First-principles data

Q: What does PBE give for Al1 Co2 Ta1 (space group P4/mmm)?
A: The bulk modulus K is 200 GPa.